β-Ge<sub>2</sub>Mo (I4/mmm), substitutional rhenium on the germanium site, sublattice concentration 1/18 by DFT-r2SCAN -> lattice constant a 3.328 Å, lattice constant c 8.241 Å, mean distance from the doped site to its 10 nearest neighbours 2.691 Å, change in volume per atom 1.141 %
Cu10Sn3 (P63/m), Mn substituting for Cu (site 1 of 4), 1 in 20 by DFT-r2SCAN -> lattice constant a 7.332 Å, lattice constant c 7.835 Å, mean distance from the doped site to its 6 nearest neighbours 2.654 Å, change in volume per atom 1.248 %
Cs<sub>2</sub>P<sub>2</sub>Se<sub>6</sub>Zn (P-1), substitutional arsenic on the selenium site (site 1 of 6), sublattice concentration 1/24 by DFT-PBEsol -> lattice constant a 7.538 Å, lattice constant b 7.945 Å, lattice constant c 12.54 Å, mean distance from the doped site to its nearest neighbour 2.309 Å, change in volume per atom 0.475 %
Ga<sub>2</sub>SnY<sub>5</sub> (Fmmm), substitutional cadmium on the tin site, sublattice concentration 1/4 by DFT-r2SCAN -> lattice constant a 11.02 Å, lattice constant b 11.02 Å, lattice constant c 14.11 Å, mean distance from the doped site to its 10 nearest neighbours 3.303 Å, change in volume per atom 0.249 %
Al<sub>8</sub>CoHf<sub>2</sub> (P4/mmm), substitutional titanium on the hafnium site, sublattice concentration 1/8 by DFT-PBEsol -> lattice constant a 4.060 Å, lattice constant c 10.62 Å, mean distance from the doped site to its 12 nearest neighbours 2.833 Å, change in volume per atom -0.654 %
PbCd3Se2Te2 (Cm), Cl substituting for Se (4-fold site), 1 in 8 by DFT-r2SCAN -> lattice constant a 16.16 Å, lattice constant b 4.516 Å, lattice constant c 7.742 Å, mean distance from the doped site to its 4 nearest neighbours 2.858 Å, change in volume per atom 0.524 %
ordered InP<sub>0.375</sub>Sb<sub>0.625</sub> (Cm) by DFT-r2SCAN -> lattice constant a 7.728 Å, lattice constant b 4.463 Å, lattice constant c 29.37 Å
AgCu<sub>2</sub>SbSe<sub>4</sub> (I-42m) by DFT-r2SCAN -> lattice constant a 5.848 Å, lattice constant c 11.30 Å
GeO<sub>8</sub>Zr<sub>3</sub> (I-42m), substitutional magnesium on the zirconium site (8-fold site), sublattice concentration 1/6 by DFT-r2SCAN -> lattice constant a 5.062 Å, lattice constant c 10.28 Å, mean distance from the doped site to its 8 nearest neighbours 2.243 Å, change in volume per atom -0.336 %
W4MoC5 (P-6m2), O substituting for C (site 1 of 3), 2.86% O by DFT-r2SCAN -> lattice constant a 2.911 Å, lattice constant c 14.17 Å, mean distance from the doped site to its 6 nearest neighbours 2.233 Å, change in volume per atom 0.018 %
Mo<sub>7</sub>Pt<sub>3</sub>W<sub>2</sub> (Pm) by DFT-PBEsol -> lattice constant a 5.569 Å, lattice constant b 3.915 Å, lattice constant c 8.800 Å
O<sub>8</sub>Sr<sub>6</sub>Ti (Fm-3m), substitutional scandium on the strontium site, sublattice concentration 1/12 by DFT-PBEsol -> lattice constant a 9.900 Å, mean distance from the doped site to its 6 nearest neighbours 2.347 Å, change in volume per atom -1.639 %
chalcopyrite CuGaTe<sub>2</sub>, substitutional bismuth on the gallium site, sublattice concentration 1/8 by DFT-r2SCAN -> lattice constant a 6.085 Å, lattice constant c 12.16 Å, mean distance from the doped site to its 4 nearest neighbours 2.985 Å, change in volume per atom 2.954 %
MgSb<sub>4</sub>Te<sub>7</sub> (P-3m1) by r²SCAN+D3(BJ) -> lattice constant a 4.278 Å, lattice constant c 24.02 Å
AlCu<sub>3</sub>Ga<sub>4</sub>La<sub>2</sub> (P-4m2), substitutional hafnium on the lanthanum site, sublattice concentration 1/8 by DFT-r2SCAN -> lattice constant a 4.186 Å, lattice constant c 10.44 Å, mean distance from the doped site to its 16 nearest neighbours 3.199 Å, change in volume per atom -2.297 %
cristobalite-type NOP (I2<sub>1</sub>2<sub>1</sub>2<sub>1</sub>) by DFT-HSE06 -> lattice constant a 4.490 Å, lattice constant b 4.820 Å, lattice constant c 7.020 Å